1. GaBi2 [I4/mmm]: PBEsol formation energy 0.08 eV per atom
2. Al₃Pt₄Sc [R3̄m, rhombohedral]: r2SCAN formation energy -1.13 eV per atom
3. CaGeZn [P6̄2m, hexagonal]: r2SCAN formation energy -0.55 eV per atom
4. AuLa₂Ni₃Pd₃ [Cm, monoclinic]: PBEsol formation energy -0.51 eV per atom
5. PdSn [P6₃/mmc, hexagonal]: r2SCAN formation energy -0.49 eV per atom
6. Pb₈S₂Se₅Te [I4/mmm, tetragonal]: HSE06 formation energy -0.55 eV per atom
7. Al₁₆CuRhRu₆ [C2/m, monoclinic]: optB86b-vdW (remark: doubtful: it includes the strain energy of another functional's geometry) formation energy -0.59 eV per atom
8. Sc3RhGaAl2SnGe [Pm]: AM05 (remark: doubtful: it includes the strain energy of another functional's geometry) formation energy -0.77 eV per atom
9. AsBaO₆V [P312, trigonal]: r2SCAN formation energy -2.31 eV per atom
10. NiRuScSi₂ [I4̄m2, tetragonal]: HSE06 (remark: doubtful: it includes the strain energy of another functional's geometry) formation energy -0.91 eV per atom
11. Fe₂Pd₆V [Fmmm, orthorhombic]: r2SCAN (remark: doubtful) formation energy -0.23 eV per atom
12. Al₅MnPd₄ [P4/mmm, tetragonal]: PBEsol formation energy -0.75 eV per atom
13. Fe₃ScTi₂ [P4/mmm, tetragonal]: r2SCAN formation energy -0.10 eV per atom
14. Rb2GeClBr3 [Immm]: PBEsol+D3(BJ) (remark: doubtful: it includes the strain energy of another functional's geometry) formation energy -1.70 eV per atom
15. In₃Se₄ [R3̄m, rhombohedral]: optB86b-vdW (remark: doubtful: it includes the strain energy of another functional's geometry) formation energy -0.50 eV per atom
16. BrSbSr₂ [I4₁/amd, tetragonal]: r2SCAN formation energy -1.79 eV per atom
17. Cu₂NPZr₆ [C2/m, monoclinic]: HSE06 formation energy -0.78 eV per atom
18. CoIr₄Ru₄ [I4/mmm, tetragonal]: r2SCAN (remark: doubtful: it includes the strain energy of another functional's geometry) formation energy 0.04 eV per atom
19. Al4HfZr2C6 [R-3m]: r2SCAN formation energy -0.65 eV per atom
20. Ga₃Sr₂Zn₆ [P6̄2m, hexagonal]: rev-vdW-DF2 (remark: doubtful: it includes the strain energy of another functional's geometry) formation energy -0.27 eV per atom
21. FeO₆RuSr [P312, trigonal]: AM05 (remark: doubtful: it includes the strain energy of another functional's geometry) formation energy -1.47 eV per atom
22. Co4Pd3Mn2 [C2/m]: r2SCAN (remark: doubtful: it includes the strain energy of another functional's geometry) formation energy -0.06 eV per atom
23. Ni₄Rh [I4/m, tetragonal]: HSE06 (remark: doubtful: it includes the strain energy of another functional's geometry) formation energy -0.08 eV per atom
24. Ag₂Cu₃Hg₂Pt [Pmmm, orthorhombic]: PBEsol formation energy 0.05 eV per atom